Simulation summary

Q: What does PBEsol give for the rubidium mercury scandium fluoride RbHgScF6 (P312) (uniaxially strained by -1.2% along [11-20]) (remark: without LO-TO splitting)?
A: The highest phonon wavenumber at q = 0 (without LO–TO splitting) is 470 cm-1.

Q: What does PET-MAD-S 1.6 (machine-learned potential) give for the lanthanum scandium selenide LaScSe2 (R3m)?
A: The E_form is -2.0 eV atom⁻¹.

Task: estimate the mBEEF result for CuGaO2 (copper(I) gallium oxide) (I-42d).
Answer: E_form -1.4 eV atom⁻¹

Q: What does Stillinger-Weber (force field) give for the cadmium zinc telluride Cd2Zn5Te7 (R3m) (remark: without LO-TO splitting)?
A: The highest phonon wavenumber at q = 0 (without LO–TO splitting) is 273 cm-1.

Task: estimate the LDA result for LiNaO4Se (I-4) (remark: doubtful: it relaxed to a cell whose proportions differ from the given one's by over 8%).
Answer: E_form -1.5 eV atom⁻¹

Task: estimate the PBEsol result for the Mg-Pt-Ga compound MgPt2Ga (P4/mmm).
Answer: intrinsic resistivity at 300 K 4 μΩ·cm

Task: estimate the r²SCAN+D3(BJ)-ATM result for TaV2MoP4 (Pmm2).
Answer: near-Fermi-level density of states (DOS, window half-width ≈ 0.2 eV) 0.422 states/eV per atom

Task: estimate the PBEsol result for the Ti-Nb compound Ti3Nb (Cmcm).
Answer: near-Fermi-level density of states (DOS, window half-width ≈ 0.2 eV) 1.301 states/eV per atom

Task: estimate the r2SCAN result for Br5Fr2IRb4 (C2/m).
Answer: ε(0) 5

Task: estimate the HSE06 result for the yttrium boride YB (R-3m).
Answer: near-Fermi-level density of states (DOS, window half-width ≈ 0.2 eV) 0.650 states/eV per atom and mean magnitude of the group velocity on the Fermi surface 3.738 10⁵ m/s

Q: What does HSE06 give for CaMn2Sn2 (I4/mmm) (on the lattice of BaMn2Sn2)?
A: The calculated electronic band gap is 0.0 eV.

Task: estimate the PET-OMAD-S (machine-learned potential) result for stannite Cu2CdGeSe4 (I-42m).
Answer: E_form -0.3 eV atom⁻¹